{"compound": "CdPbTi₂", "space_group": "Pmmm, orthorhombic", "system": "+1.5% biaxial strain parallel to (001), zero out-of-plane strain", "method": "r2SCAN+rVV10", "calculated band gap [eV]": 0.0}
{"compound": "AuSbSn₈", "space_group": "C222, orthorhombic", "system": "-0.75% (001) biaxial strain", "method": "GGA-PBE", "lattice constant a [Å]": 6.618, "lattice constant b [Å]": 12.41, "lattice constant c [Å]": 6.849, "density [g/cm³]": 7.486, "mean distance to the nearest neighbour [Å]": 2.945, "shortest distance from Au to its first shell of neighbours [Å]": 2.912}